{"compound": "VTaO5", "space_group": "I4mm, tetragonal", "method": "DFT-PBE", "remark": "doubtful: it includes the strain energy of another functional's geometry", "E_f [eV per atom]": -2.4}
{"compound": "AlB2N3", "space_group": "P3m1, trigonal", "method": "DFT-PBEsol", "E_f [eV per atom]": -1.0}
{"compound": "WTaSeTe3", "space_group": "P3m1", "method": "DFT (LDA)", "remark": "doubtful: it includes the strain energy of another functional's geometry", "E_f [eV per atom]": -0.3}
{"compound": "NiMgAsCl", "space_group": "P-6m2, hexagonal", "method": "DFT-PBEsol", "E_f [eV per atom]": -0.2}
{"compound": "HgBr", "space_group": "Fm-3m", "method": "r2SCAN+D3(BJ)", "E_f [eV per atom]": -0.3, "expt.": "Hg2Br2 (I4/mmm): formation enthalpy -206.9 kJ/mol (298 K)"}
{"compound": "PbHfBa2O6", "space_group": "P4/mmm, tetragonal", "method": "SevenNet-0 (machine-learned potential)", "E_f [eV per atom]": -2.6}
{"compound": "In2Zr3Sr3C2", "space_group": "P-4m2, tetragonal", "method": "DFT-PBEsol", "E_f [eV per atom]": -0.1}
{"compound": "ZnSiN2", "space_group": "P3m1, trigonal", "method": "revPBE", "E_f [eV per atom]": -0.5}
{"compound": "rutile HfO2", "space_group": "P42/mnm", "method": "DFT-PBE", "E_f [eV per atom]": -3.5, "expt.": "HfO2 (phase not stated): formation enthalpy -1145 kJ/mol (298 K)"}
{"compound": "SnTaTe4", "space_group": "P3m1, trigonal", "method": "DFT-PBEsol", "remark": "doubtful: it includes the strain energy of another functional's geometry", "E_f [eV per atom]": -0.1}
{"compound": "InV3O6", "space_group": "R3, rhombohedral", "system": "spins ferromagnetic", "method": "DFT-PBE", "E_f [eV per atom]": -1.9}
{"compound": "PdFe6Mn", "space_group": "P4/mmm, tetragonal", "method": "DFT-PBEsol", "E_f [eV per atom]": 0.1}
{"compound": "Y3InP4", "space_group": "Pm-3m", "method": "PET-MAD-S 1.6 (machine-learned potential)", "E_f [eV per atom]": -1.4}
{"compound": "V3ZrSi8", "space_group": "Cm, monoclinic", "method": "SevenNet-l3i5 (machine-learned potential)", "E_f [eV per atom]": -0.4}
{"compound": "TiMgO3", "space_group": "P4mm, tetragonal", "method": "MACE-MPA-0+D3(BJ) (machine-learned potential)", "E_f [eV per atom]": -2.9, "expt.": "TiMgO3 (trigonal, R-3): formation enthalpy -1572.6 kJ/mol (298 K)"}
{"compound": "Pt3S2Se4", "space_group": "C2/m, monoclinic", "method": "optB88-vdW", "remark": "doubtful: it relaxed to a cell whose proportions differ from the given one's by over 8%", "E_f [eV per atom]": -0.4}